Computed values

| compound | symmetry | theory | result |
|---|---|---|---|
| CuZn2InSe4 | I-42m | HSE | theoretical band gap 1.48 eV |
| orthorhombic CaVO3 | Pnma | r²SCAN | formation energy -3.02 eV per atom |